Calculated properties

| formula | symmetry | system | theory | volume strain εV [%] |
|---|---|---|---|---|
| MnFeCoNi | I-4m2 | at 3 GPa | DFT-PBEsol | -1.215 |
| Pt4S | P-421c | at 2.5 GPa | DFT-r2SCAN | -1.273 |
| Ba2NiP2 | I4/mmm | at 3 GPa | DFT-r2SCAN | -7.658 |
| Ca2MnI6 | P-31m | at 1 GPa | rev-vdW-DF2 | -5.454 |
| Cr2PdTe6 | P-31m | at 4 GPa | DFT-PBEsol | -6.419 |
| CuCrTe2 | R-3m | at 4 GPa | DFT-PBEsol | -10.72 |
| NbS2 | P-6m2 | at 4 GPa | r2SCAN+D3(BJ) | -7.571 |
| CrGeAl2 | I4/mmm | at 5 GPa | DFT-PBEsol | -4.147 |
| ScHfN | P-6m2 | at 2.5 GPa | DFT-r2SCAN | -1.747 |
| Na3AlF6 | I4/mmm | at 5 GPa | DFT-HSE06 | -9.668 |
| Fe2AsI | R3m | at 4.5 GPa | rev-vdW-DF2 | -11.65 |
| MnFeZrGe2 | I-4m2 | at 6 GPa | DFT-PBEsol | -3.322 |
| LaFeCN | P4/nmm | at 15 GPa | DFT-r2SCAN | -6.454 |
| Ti2SnSe6 | P-31m | at 1 GPa | r2SCAN+D3(BJ) | -2.829 |
| Al6NP4As | P3m1 | at 2 GPa | DFT-HSE06 | -2.003 |
| Fe4Pt6CoNi | P4/mmm | at 8 GPa | DFT-PBEsol | -2.843 |